Simulation summary

DFT-PBEsol run on ZrTiTa2Co2 (Cmme, no. 67), superlattice, 2/2 stacking finished: formation energy from the elements = -0.25 eV/atom
MACE-MPA-0 (machine-learned potential) run on SrEuCa2Mg2P2As2 (Cm, no. 8), superlattice, 1/1 stacking finished: formation energy from the elements = -1.08 eV/atom
DFT-PBEsol run on SrCaCo4Ga4 (P2/c, no. 13), superlattice, 2/2 stacking finished: formation energy from the elements = -0.24 eV/atom
DFT-PBEsol run on Fe2Co4ZnSi (P4/nmm, no. 129), superlattice, 2/2 stacking finished: formation energy from the elements = -0.26 eV/atom
BEEF-vdW run on MnRh5 (Cmmm, no. 65) (remark: doubtful: it includes the strain energy of another functional's geometry) finished: formation energy from the elements = -0.07 eV/atom
AM05 run on Ti4MnCr (Cmmm), 1 + 1 superlattice (remark: doubtful: it includes the strain energy of another functional's geometry) finished: formation energy from the elements = -0.04 eV/atom
DFT-r2SCAN run on Os4Ga (I4/m, no. 87) finished: formation energy from the elements = 0.23 eV/atom
DFT-r2SCAN run on CoCu2Al2 (Imm2, no. 44) finished: formation energy from the elements = -0.11 eV/atom
DFT-r2SCAN run on LaPrS2Cl2 (P4mm), 1 + 1 superlattice (remark: doubtful: the cell isn't fully relaxed) finished: formation energy from the elements = -2.53 eV/atom
PET-OMat-S (machine-learned potential) run on Rb2K2AgAuP2 (Pm, no. 6), superlattice, 2/2 stacking finished: formation energy from the elements = -0.41 eV/atom
DFT (LDA) run on Cd2Ti4SiC (P2/m), 1 + 1 superlattice finished: formation energy from the elements = -0.38 eV/atom
r²SCAN+rVV10 run on Ga2Se2S (I4_1md, no. 109) (remark: doubtful: it includes the strain energy of another functional's geometry) finished: formation energy from the elements = -0.69 eV/atom
DFT (LDA) run on TaCoMo (P-4m2, no. 115), superlattice, 2/2 stacking (remark: doubtful: it includes the strain energy of another functional's geometry) finished: formation energy from the elements = -0.04 eV/atom
rSCAN run on CsRbHfF4Br2 (Cm), 1 + 1 superlattice (remark: doubtful: it includes the strain energy of another functional's geometry) finished: formation energy from the elements = -3.11 eV/atom
SevenNet-0 (machine-learned potential) run on W2IrPt (P2/m, no. 10), superlattice, 2/2 stacking finished: formation energy from the elements = -0.38 eV/atom
DFT-r2SCAN run on ordered ScTe0.5Se0.5 (R3m, no. 160) finished: formation energy from the elements = -1.58 eV/atom
vdW-DF2 run on Ca2Al2Ga2SnGe (Cmmm, no. 65), superlattice, 1/1 stacking finished: formation energy from the elements = -0.24 eV/atom
DFT (LDA) run on ordered InBr0.5Cl0.5 (Pmmn, no. 59), superlattice, 4/4 stacking (remark: doubtful: it includes the strain energy of another functional's geometry) finished: formation energy from the elements = -0.85 eV/atom
DFT (LDA) run on LaZrP2 (R-3m, no. 166) (remark: doubtful: it includes the strain energy of another functional's geometry) finished: formation energy from the elements = -1.50 eV/atom
DFT (LDA) run on RuWO4 (P-42_1m, no. 113), superlattice, 2/2 stacking (remark: doubtful: it includes the strain energy of another functional's geometry) finished: formation energy from the elements = -1.98 eV/atom
MS1 run on α-VIr (remark: doubtful: it includes the strain energy of another functional's geometry) finished: formation energy from the elements = -0.60 eV/atom
DFT-HSE06 run on Mn2FeIr2CoGa2 (P-4m2, no. 115) (remark: doubtful: the cell's symmetry or starting geometry may have kept it from a lower structure) finished: formation energy from the elements = -0.41 eV/atom
PET-OMat-S (machine-learned potential) run on WCrNi (Imma, no. 74) finished: formation energy from the elements = 0.05 eV/atom
r²SCAN+SOC run on CaIrPtGe2 (P4/nmm) (remark: doubtful: it includes the strain energy of another functional's geometry) finished: formation energy from the elements = -0.78 eV/atom
DFT-PBEsol run on antiperovskite Sr3SnO finished: formation energy from the elements = -1.58 eV/atom
PET-OMAD-S+D3(BJ) (machine-learned potential) run on InHS (P-1, no. 2) (remark: doubtful: it relaxed to a cell whose proportions differ from the given one's by over 8%) finished: formation energy from the elements = -0.37 eV/atom
DFT-r2SCAN run on HfZrNi2Si2Ge2 (Pm), 2 + 2 superlattice finished: formation energy from the elements = -0.60 eV/atom
r²SCAN+SOC run on MgHf2C (R-3m) finished: formation energy from the elements = -0.58 eV/atom
DFT-r2SCAN run on Hf2C (P-3m1) (remark: doubtful) finished: formation energy from the elements = -0.79 eV/atom
PET-MAD-S 1.6+D3(BJ) (machine-learned potential) run on Rb2Al2BiAsH2 (Pm), 3 + 3 superlattice finished: formation energy from the elements = -0.45 eV/atom
AM05 run on MnCo2 (Fd-3m) (remark: doubtful: it includes the strain energy of another functional's geometry) finished: formation energy from the elements = 0.16 eV/atom
DFT-HSE06 run on ZrVPt4Ga2 (P-6m2, no. 187), superlattice, 1/1 stacking (remark: doubtful: it includes the strain energy of another functional's geometry) finished: formation energy from the elements = -0.87 eV/atom